DFT results

When tetragonal Bi2 Ca1 Pt1 (P4/nmm) is calculated with r²SCAN+rVV10, the theoretical density is 10.53 g/cm³, the energy above the convex hull of competing phases is 63 meV per atom, the cohesive energy of the solid is 3.93 eV atom⁻¹ and the DOS at E_F is 0.40 per eV per atom.

We ran r2SCAN meta-GGA on monoclinic Gd1 Mo5 O8 (P2₁/c) and found that its theoretical density is 7.99 g/cm³, its energy above the convex hull of competing phases is -18 meV per atom and its cohesive energy of the solid is 6.11 eV atom⁻¹.

When Ni3P (I-4) is calculated with r2SCAN meta-GGA, the theoretical density is 8.08 g/cm³, the energy above the convex hull of competing phases is -16 meV per atom, the cohesive energy of the solid is 4.76 eV atom⁻¹ and the DOS at E_F is 0.54 per eV per atom. As measured, it has a density of 7.66 g/cm³ (X-ray).

We ran r2SCAN meta-GGA on tetragonal Ba1 Li1 Sb1 (P4/nmm) and found that its theoretical density is 4.72 g/cm³, its energy above the convex hull of competing phases is -62 meV per atom and its cohesive energy of the solid is 3.20 eV atom⁻¹.

When orthorhombic Au1 Ca1 Mg2 (Cmcm) is calculated with r2SCAN meta-GGA, the theoretical density is 4.97 g/cm³, the energy above the convex hull of competing phases is -8 meV per atom, the cohesive energy of the solid is 2.76 eV atom⁻¹ and the DOS at E_F is 0.45 per eV per atom.

We ran r2SCAN meta-GGA on orthorhombic In2 S1 Te2 (Imm2) and found that its theoretical density is 5.04 g/cm³, its energy above the convex hull of competing phases is 38 meV per atom and its cohesive energy of the solid is 2.98 eV atom⁻¹.

When Tl9HoTe6 (I4/m) is calculated with r²SCAN+rVV10, the theoretical density is 8.86 g/cm³ and the energy above the convex hull of competing phases is -5 meV per atom.

We ran r2SCAN meta-GGA on hexagonal Fe3 Ga1 Sn2 (P6/mmm) and found that its theoretical density is 7.68 g/cm³, its energy above the convex hull of competing phases is 88 meV per atom, its cohesive energy of the solid is 3.87 eV atom⁻¹ and its DOS at E_F is 0.31 per eV per atom.